Task: estimate the r²SCAN+rVV10 with HSE06 band edges result for the Cmcm SnSe(111)/P6₃/mmc MoSe₂(0001) heterojunction, lattice match 2.
Answer: ΔEv (film relative to the substrate) 0.742 eV and ΔEc (film relative to the substrate) -0.170 eV

Task: estimate the r²SCAN+rVV10 result for I4/mmm NbPd3(001) on F-43m InAs(100).
Answer: minimum distance across the interface d_min 2.55 Å and interface dipole potential 0.125 eV

Task: estimate the r²SCAN+rVV10 with HSE06 band edges result for C2/m TaSb2(001) on P2/c Lu2WO6(001) (remark: this method failed a lab check: a barrier's change between two metals on one substrate).
Answer: Ec − EF at the interface 0.506 eV and EF − Ev at the interface 4.24 eV

Q: What does HSE06 with r²SCAN's spin-orbit shift give for the MoSi₂N₄/MoₓW₁₋ₓTe₂ (x = 0.75) vdW heterojunction?
A: The theoretical band gap of the bottom layer is 1.33 eV and the theoretical band gap of the top layer is 2.40 eV.

Task: estimate the r²SCAN with HSE06 band edges result for Tb on an AlGaSb₂(110) substrate (remark: this method failed a lab check: a barrier's change between two contacts on one III–V crystal; this method failed a lab check: a barrier's change between two nitrides or other such compounds on Si or Ge; 4f levels left out).
Answer: Ec − EF at the interface 0.316 eV and EF − Ev at the interface 0.532 eV

Q: What does r²SCAN+rVV10 give for the I4₁/amd HfSiO₄(110)/Fm-3m CrN(100) interface?
A: The work of interfacial separation is 1.10 J m-2, the minimum distance across the interface d_min is 1.90 Å and the interface dipole potential is 1.06 eV.

Task: estimate the r²SCAN+rVV10 result for the P4₂/n Zr₃Si(110)/Fd-3m LaMg₂(110) interface.
Answer: work of interfacial separation 2.35 J m-2, minimum distance across the interface d_min 2.81 Å and contact potential Vc 0.115 eV

Q: What does r²SCAN+rVV10 give for R-3m Ti8C5(01-12) on P-4m2 InGaAs2(100) [zincblende (110)]?
A: The minimum distance across the interface d_min is 2.16 Å and the interface dipole potential is -0.612 eV.

Q: What does r²SCAN+rVV10 give for Pbcn Mo2C(010) on R-3c AlF3(01-12) (remark: this method failed a lab check: work of separation)?
A: The work of interfacial separation is 1.15 J m-2.

Task: estimate the r²SCAN+rVV10 result for Im-3m Nb(100) on P63mc GaN(10-10).
Answer: minimum distance across the interface d_min 2.13 Å and interface dipole potential -0.358 eV

Q: What does r²SCAN+rVV10 give for Fm-3m Pd(111) on R-3m SrZrN2(10-14) (remark: this method failed a lab check: work of separation)?
A: The work of interfacial separation is 1.95 J m-2.

Q: What does r²SCAN+rVV10 with HSE06 band edges give for the Pa-3 MgTe₂(100)/Pca2₁ ZrO₂(100) heterojunction?
A: The ΔEv (film relative to the substrate) is 3.42 eV and the ΔEc (film relative to the substrate) is -0.340 eV.

Task: estimate the HSE06 with r²SCAN's spin-orbit shift result for HfSe3 on WSeTe (remark: unreliable, as it has next to no gap).
Answer: theoretical band gap of the bottom layer 1.49 eV and theoretical band gap of the top layer 1.05 eV

Task: estimate the r2SCAN result for Hf₄N₃ (R-3m).
Answer: energy released on reaction with solid magnesium 0.00 eV per Mg atom and first-step mass gain due to Mg uptake 0.0 %

Task: estimate the r2SCAN result for the LuNb/HfO₂ interface (remark: a learned potential made the glass).
Answer: work function Φ of the detached electrode 3.15 eV and unrelaxed Wad 3.88 J m-2

Task: estimate the r²SCAN+rVV10 result for the Cmcm Zr₃AlN(021)/P-1 Mg₂V₂O₇(001) interface (remark: this method failed a lab check: work of separation).
Answer: work of interfacial separation 2.61 J m-2

Task: estimate the r²SCAN+rVV10 with HSE06 band edges result for the Fm-3m SrO(100)/P6₃/mmc BN(0001) heterojunction.
Answer: ΔEv (film relative to the substrate) 2.17 eV and ΔEc (film relative to the substrate) 1.42 eV

Task: estimate the r2SCAN result for the Nb₃Be/HfSiO₄ interface (remark: a learned potential made the glass; this method failed a lab check: effective work function on HfO₂).
Answer: effective metal work function 4.13 eV

Task: estimate the r²SCAN+rVV10 result for P63/mmc LiO(0001) on I41/a CaWO4(101).
Answer: work of interfacial separation 1.20 J m-2, minimum distance across the interface d_min 1.78 Å and interface dipole potential -1.61 eV

Q: What does r²SCAN+rVV10 give for the Fm-3m Cu(111)/Cmmm BiTi₈O₇(010) interface?
A: The work of interfacial separation is 2.13 J m-2, the minimum distance across the interface d_min is 2.54 Å and the contact potential Vc is 1.60 eV.

Q: What does r2SCAN give for the YFe₄Si₂(1 2 1) surface (Pnnm)?
A: The vacuum work function is 4.09 eV.

Task: estimate the HSE06 + spin-orbit coupling result for In0.6875Al0.3125As0.9375Sb0.0625/In0.3125Al0.6875As on InP(001).
Answer: ΔEc (second layer relative to the first layer) 0.552 eV, ΔEv (first layer relative to the second layer) 0.293 eV, theoretical band gap of the first layer 0.864 eV and theoretical band gap of the second layer 1.71 eV

Task: estimate the r²SCAN+rVV10 with HSE06 band edges result for Fm-3m Rb2PtCl6(110) on Fm-3m TmN(100) (remark: 4f levels left out).
Answer: ΔEv (film relative to the substrate) -2.33 eV and ΔEc (film relative to the substrate) -0.247 eV

Task: estimate the r2SCAN result for Be on a Si(001) substrate.
Answer: specific interfacial energy 1.56 J m-2